DFT results

Crystal  Symmetry  Theory  Band gap E$_{g}$ neglecting spin-orbit coupling (r2SCAN) [eV]
Sr$_{2}$YAsO$_{6}$  R$\bar{3}$  r2SCAN  4.57
triclinic C11H8CdClN3S  P-1, triclinic  r2SCAN  2.77